Calculated properties

According to LDA, a (11-20) slab of WMoGe2 (tungsten molybdenum germanide) (#187) (film 11.1 angstroms in thickness) has a N(E) within ~0.2 eV of EF of 0.458 states/eV per atom.
According to HSE06, a Gd-for-La substitution in LaCuO3 (lanthanum copper oxide) (#167) (1-in-8 replacement) has a N(E) within ~0.4 eV of EF of 0.097 states/eV per atom, a spin polarisation of the electronic states near the Fermi level of 24.97 %, a M_tot per cell of 10.32 μB and a maximum atom-resolved spin moment of 6.951 μB.
At the HSE06 level, a (110) slab of Ca-La-Y-Ag compound CaLaYAg (#99) (film 5.1 angstroms in thickness) shows a theoretical Eg of 0.0 eV.
At the r²SCAN level, In3Al2N5 (indium aluminum nitride) (#166) shows a unit-cell edge length a of 3.119 angstrom and a cell parameter along the c axis of 38.69 angstrom.
According to MS1, a neutral Ir vacancy defect in CaIr2SiGe (#107) (25-atom supercell) has a N(E) within ~0.4 eV of EF of 0.328 states/eV per atom.
At the AM05 level, TiV2Ge2 (P4/mbm) (remark: doubtful: it includes the strain energy of another functional's geometry) shows a formation energy per atom of -0.4 eV/atom.
According to HSE06, a (100) slab of BaAgSF (#129) (film 4.2 angstroms in thickness) has an electron affinity χ of 2.6 eV.
According to r2SCAN+rVV10, CrOF3 (P41) has a maximum atom-resolved spin moment of 0.929 μB.
According to r2SCAN+SOC, Si7C2Ge5 (C2) has a theoretical widest gap in the density of states around EF of 0.671 eV and a theoretical HOMO-LUMO gap of 0.671 eV.
At the SevenNet-l3i5 (machine-learned potential) level, neutral antisite Ag on the Ba sublattice in Ba2AgAuSb2 (barium silver gold antimonide) (#187) (24-atom supercell, referenced to the pure elements) shows an E_f of 3.3 eV.
At the LDA level, In2Po5 (C2/m) (remark: without LO-TO splitting) shows a highest optical phonon frequency at Γ of 170 cm^-1.
According to SOGGA, a thin (001)-oriented layer of Co-Ni compound Co5Ni2 (~11 Å slab cut parallel to the {210} planes of the cubic parent structure) has a workfunction of 4.3 eV.
At the optB88-vdW level, a Sr-for-K substitution (12-fold site) in K-Na-Tl compound K8Na3Tl13 (#166) (1-in-8 replacement) shows a N(E) within ~0.4 eV of EF of 0.336 states/eV per atom.
At the WC level, MgCdZn3Te5 (Imm2) (remark: doubtful: it includes the strain energy of another functional's geometry) shows a formation energy per atom of -0.4 eV/atom.
According to SCAN, a S-for-I substitution in Bi2Se2ClI (#156) (1-in-4 replacement) has a M_tot per cell of 1 μB and a maximum atom-resolved spin moment of 0.254 μB.
According to N12-SX, a neutral Zn vacancy defect in CdZnO2 (cadmium zinc oxide) (#122) (32-atom supercell) has a theoretical widest gap in the density of states around EF of 0.711 eV, a theoretical HOMO-LUMO gap of 0.491 eV, a M_tot per cell of 2 μB and a maximum atom-resolved spin moment of 0.406 μB.